1. WPt2Se6, sheet: PBEsol work function 4.6 eV
2. tantalum diselenide, sheet, isotropic in-plane strain of -1%: PBEsol work function 5.4 eV